Calculated properties

| Compound | Symmetry | Method | Result |
|---|---|---|---|
| LiBaLaBr6 | P-31c | r2SCAN+rVV10 | average Bader charge of Li 0.92 e; average Bader charge of Ba 1.60 e; average Bader charge of La 2.03 e; average Bader charge of Br -0.76 e |
| Cs7TaAs4 | Pmn21 | r2SCAN+rVV10 | average Bader charge of Cs 0.68 e; average Bader charge of Ta 1.41 e; average Bader charge of As -1.54 e |
| ordered Sr1.5Ca0.5Au | C2/m | r2SCAN | average Bader charge of Sr 0.92 e; average Bader charge of Ca 1.05 e; average Bader charge of Au -1.91 e |
| Sr3SnN | Cmmm | r2SCAN+rVV10 | average Bader charge of Sr 1.31 e; average Bader charge of Sn -1.91 e; average Bader charge of N -2.02 e |
| MgBi2 | Cmcm | r2SCAN+rVV10 | average Bader charge of Mg 1.50 e; average Bader charge of Bi -0.75 e |
| (2,2'-bipyridine)tetrachloroplatinum(IV) (PtC10N2H8Cl4) | P-1 | r2SCAN+rVV10 | average Bader charge of N -1.27 e; average Bader charge of H 0.12 e; average Bader charge of Pt 0.70 e; average Bader charge of C 0.23 e; average Bader charge of Cl -0.37 e |
| Rb3BeF5 | I4/mcm | r2SCAN | average Bader charge of Rb 0.90 e; average Bader charge of Be 1.78 e; average Bader charge of F -0.90 e |
| La3As2O7Br | P4_2/mnm | r2SCAN | average Bader charge of La 2.20 e; average Bader charge of As 1.72 e; average Bader charge of O -1.33 e; average Bader charge of Br -0.75 e |
| Ca8Pd2Au | Cm | r2SCAN | average Bader charge of Ca 1.08 e; average Bader charge of Pd -2.99 e; average Bader charge of Au -2.70 e |
| LaCuGa5 | P4/mmm | r2SCAN | average Bader charge of La 1.25 e; average Bader charge of Cu -0.38 e; average Bader charge of Ga -0.17 e |
| Ca2PtSn2 | C2/m | r2SCAN | average Bader charge of Ca 1.39 e; average Bader charge of Pt -1.59 e; average Bader charge of Sn -0.59 e |
| MnPd4Au2 | P1 | r2SCAN | average Bader charge of Mn 1.03 e; average Bader charge of Pd -0.13 e; average Bader charge of Au -0.26 e |
| Bi10O12(SeO4)3 | C2 | r2SCAN | average Bader charge of Bi 1.99 e; average Bader charge of Se 2.95 e; average Bader charge of O -1.20 e |
| Tb2SnI2 | R-3m | r2SCAN+rVV10 | average Bader charge of Tb 1.64 e; average Bader charge of Sn -1.87 e; average Bader charge of I -0.70 e |
| Sc2PdZn | P4/mmm | r2SCAN | average Bader charge of Sc 1.53 e; average Bader charge of Pd -1.74 e; average Bader charge of Zn -1.31 e |
| LaTiNbO6 | Pna2_1 | r2SCAN | average Bader charge of La 2.23 e; average Bader charge of Ti 2.35 e; average Bader charge of Nb 2.86 e; average Bader charge of O -1.24 e |